Simulation summary

## wurtzite AlN (P63mc), P on N's site, charge +3, spin 1/2, about C1 symmetry, nucleus: Al with 3 N at 1.83 to 1.85 Å and 1 P at 2.51 Å, 2.51 Å from the atom with the most spin
DFT-HSE06 results
remark: a lower, rearranged state exists
quadrupole coupling eQVzz/h of ²⁷Al: 21.7 MHz
field-gradient asymmetry η: 0.18
net spin on the atom (in its Voronoi cell): 0.061 electrons
net p spin on the atom (in its PAW sphere): 0.014 electrons
net d spin on the atom (in its PAW sphere): 0.009 electrons

## α-Al2O3 (R-3c), Sb on Al's site, charge -3, spin 1/2, about C1 symmetry, nucleus: Al with 6 O at 1.86 to 2.06 Å, 2.75 Å from the atom with the most spin
PBEsol on HSE06 geometries results
remark: this charge is never the stable one
quadrupole coupling eQVzz/h of ²⁷Al: 4.12 MHz
net spin on the atom (in its Voronoi cell): 0.090 electrons